Computed values

When monoclinic Cd₃ZnSe₃Te (space group Pm) (-1.6% (010) biaxial strain) is calculated with HSE, the calculated Eg (direct) is 1.646 eV, the elastic strain energy is 3.514 meV atom⁻¹ and the average of the two in-plane principal stresses (tension taken as positive) is -1.200 GPa.